Simulation summary

compound	case	theory	remark	alloy formation energy referenced to the corresponding HfSTe and HfSSe sheets [meV/atom]
Hf4S4Te3Se	isolated sheet	DFT-HSE06	doubtful: it includes the strain energy of another functional's geometry	1.653